{"formula": "ZnNi5Se8", "sg": "No. 216", "xc": "r²SCAN", "saturation magnetic polarisation Js [T]": 0.097, "Fermi-level spin polarization [%]": 75}
{"formula": "Ni5Ir2Zn", "sg": "No. 42", "xc": "r²SCAN", "ρλ along the worst axis [×10⁻¹⁶ Ω m²]": 12.6, "spin polarization of the current [%]": 51}
{"formula": "Ba2Au2SnP", "sg": "No. 187", "xc": "r²SCAN", "n(Sn 5p) per atom summed over filled states": 3.6, "barycentre of the filled part of the Sn 5p band referenced to the Fermi energy [eV]": -1.76, "n(P 3p) per atom summed over filled states": 4.4, "barycentre of the filled part of the P 3p band referenced to the Fermi energy [eV]": -2.51}
{"formula": "CaThSi2O7", "sg": "C2", "xc": "r²SCAN", "mean atomic volume [Å³/atom]": 13.8}